First-principles data

PBEsol predicts that cubic perovskite calcium zirconium trioxide (at 1.5 GPa) has an electron effective mass of 0.50 m_0. r2SCAN predicts that ordered Ga0.2In0.8P0.8As0.2 (space group #160) has an electron effective mass of 0.08 m_0.